Simulation summary

## rubidium thallium plutonium selenide (Rb2TlPuSe4) [P2/m]
r2SCAN+rVV10 results
mean Bader basin volume (Rb): 28.8 Å³
mean Bader basin volume (Tl): 24.4 Å³
mean Bader basin volume (Pu): 21.0 Å³
mean Bader basin volume (Se): 36.9 Å³